Computed values

| Compound | Space group | Method | Result |
|---|---|---|---|
| La4SbP2S | P2/m | optB88-vdW | density of states within about 0.2 eV of the Fermi level 0.327 states/eV per atom |
| GaAlPSb | P2/m | r²SCAN | lattice constant a 7.165 Å; lattice constant b 4.120 Å; lattice constant c 7.181 Å; density 4.133 g/cm³; mean distance to the nearest neighbour 2.462 Å; β of the conventional cell 109.0 ° |